According to rev-vdW-DF2, ZrCl2 adsorbed on Si-terminated ZrSi2(021) (axes c < a < b) (remark: this method missed its lab check) has an E_f [reference phases: Zr(s), HCl(g), H₂(g)] of -4.47 eV.
At the HSE06 ΔSCF on r2SCAN+rVV10 geometries level, a surface Al atom (bonded to 3 F and 3 O; 1.6 Å below the surface's top heavy atom; one of 10 alike) of fluorinated α-Al2O3(1-102), with 8.2 terminal F and 8.2 bridging F per nm² (remark: its lab check passed, but had no case like this; the surface is metastable, as it has a lower form) shows a XPS chemical shift of Al 2p3/2 from the substrate component of 0.21 eV.
At the ωB97M-V without VV10//ωB97X-D3(BJ) level, gaseous Hf(NMe2)3(NEtMe) (name: tris(dimethylamido)(ethylmethylamido)hafnium) (remark: not checked against measurements) shows an isotropic static electronic polarizability of 29.0 Å^3.
At the r2SCAN level, oxygen vacancy near the a-SiO₂/a-InGaZnO₄ interface (model 2) (6.4 Å into the amorphous InGaZnO4 from interface 2, total charge +1, reaction: H in the O vacancy → the vacancy + H on a nearby anion) (remark: one path at one site in one model; not checked against measurements) shows a forward barrier height of 1.83 eV, a back-reaction barrier, Eb,rev of 1.31 eV and a ΔE = E_final − E_initial of 0.52 eV.
According to r2SCAN on r2SCAN+rVV10 geometries, a C atom (bonded to 3 H and C) of intact adsorbed EtCOOH on Ru(0001) (clean surface) (surface coverage 0.99 nm⁻²) (remark: the hole is probably overscreened in this small cell) has a final-state Bader charge of C, including the core-hole charge of -1.10 e and a screening electrons gained by the adsorbate with the core hole (Bader count, which overstates charge transfer) of 0.39.
According to r2SCAN+rVV10//rev-vdW-DF2, the loss of one H atom from adsorbed CH₃C(CH)NCCHN to the Al/Co-terminated CoAl(110) surface, leaving CH₃C(C)NCCHN* and H* (remark: not checked against measurements; the energy of spin polarization is rev-vdW-DF2's; the slab's lower magnetic state isn't used) has a reaction energy for separately adsorbed reactants and products of -0.19 eV.
At the RPBE-D3//r2SCAN+rVV10 level, Ru(EtCp)2 adsorbed on fluorinated monoclinic ZrO2(-111), with 18.0 F per nm² (molecularly adsorbed at 0.75 per nm²) (remark: not checked against measurements; the surface is metastable, as it has a lower form) shows a ΔE_ads (negative means binding) of -0.61 eV.
According to r2SCAN+rVV10, wurtzite Al0.67Sc0.33N with Y on 16.7% of the cation sites ((0001) film at +2% biaxial strain, one quasi-random Al24Sc16Y8N48 cell) (remark: not checked against measurements) has an a-axis lattice constant of 3.472 angstrom and a lattice parameter c of 4.848 angstrom.